Computed values

With one-shot HSE06 on r²SCAN+rVV10 orbitals and geometries, we obtain for a freestanding rutile-type TiO2 (P42/mnm) nanosheet with (110) faces and a thickness of 6 cation layers (2×1 cell, bare, 1 Ge_Ti per 38 Å² cell, dopants in the second cation layer) (remark: not checked against measurements) a solution energy (taking up rutile GeO2 and giving off rutile TiO2) of 0.336 eV per Ge.